Calculated properties

formula  symmetry  case  method  figure of merit zT at 900 K and optimal electron doping, with κ$_l$ scaled from its 300 K value
monoclinic Mg$_4$ZnSe$_5$  No. 4  temperature: 300  derived from AMSET without the carriers' screening of phonons (r2SCAN's bands fitted to HSE06's, with spin-orbit coupling), and from the phonons' Boltzmann equation (r2SCAN+rVV10)  0.103